According to r2SCAN, the orthorhombic Ca$_{3}$InN$_{3}$ (001) surface (Cmcm, #63) (slab thickness = 12.5 Å) has an electron affinity of 3.05 eV. At the HSE06 level, a neutral O vacancy (site 1 of 2) in PdO2F2 (P-1) (30-atom cell) shows a calculated widest gap near the Fermi level of 2.224 eV and a calculated gap between filled and empty levels of 2.224 eV. At the PBEsol level, Pb substituting for Sn (site 6 of 8) in Au5Cu3Sn8 (P3m1) (1 in 24) shows a density of states within about 0.4 eV of the Fermi level of 0.344 states/eV per atom. At the HSE06 level, hexagonal CaAl$_{2}$Si$_{2}$ (P6$_{3}$/mmc, #194) shows a density of states within about 0.4 eV of the Fermi level of 0.105 states/eV per atom. According to WC, P incorporated on the Ge sublattice (site 1 of 11) in monoclinic SnGe$_{11}$ (Pm, #6) (1 out of 44) (remark: doubtful) has a density of states within about 0.4 eV of the Fermi level of 0.095 states/eV per atom. At the OFR2 level, a neutral Sc-on-Pd antisite in ScPdGa5 (P4/mmm) (28-atom cell, from the pure elements) (remark: doubtful: it includes the strain energy of another functional's geometry) shows a formation energy of 1.94 eV. According to SOGGA, the (100) surface of HfTaGe (I4/mmm) (7.7 Å film) has a calculated band gap of 0.00 eV. At the r²SCAN+D3(BJ) level, O incorporated on the S sublattice in rhombohedral TaS$_{2}$ (R-3m, #166) (dopant: O, 3.12%) (remark: doubtful: a reported test of magnetic order or of stability may not show what is said of it) shows a density of states within about 0.4 eV of the Fermi level of 0.330 states/eV per atom. At the BEEF-vdW level, the (110) surface of MgScRhZn (F-43m) (4.5 Å film) shows a work function of 3.51 eV. According to HISS, orthorhombic Hf$_{3}$Zr$_{3}$CN$_{5}$ (Pmm2, #25) has a density of states within about 0.4 eV of the Fermi level of 0.212 states/eV per atom. At the mBEEF level, the (100) surface of Ru3CoAl4 (I4/mmm) (10.4 Å film) shows a work function of 4.86 eV. At the HSE12 level, tetragonal ordered YOBr$_{0.5}$I$_{0.5}$ (P4mm, #99) shows an electron effective mass of 2.81 m_e.